According to HSE06 hybrid DFT, Ag2MgGeS4 in #82 has a formation energy of -0.7 eV per atom. At the r2SCAN meta-GGA level, Co5Ni in #12 shows a formation energy of 0.0 eV per atom. According to r2SCAN+rVV10, Sn3Te in #123 has a formation energy of -0.1 eV per atom. At the r2SCAN meta-GGA level, MnIr2Al4 in R-3m shows a formation energy of -0.8 eV per atom. At the r2SCAN meta-GGA level, K2CdSnO4 in #5 shows a formation energy of -1.6 eV per atom. According to r2SCAN meta-GGA, NaSr4B3N6 in #229 has a formation energy of -1.3 eV per atom. At the HSE06 hybrid DFT level, ordered AlSb0.5P0.5 in #122 shows a formation energy of -0.5 eV per atom. According to r2SCAN+rVV10, Er5Co2Te2 in #63 has a formation energy of -0.8 eV per atom.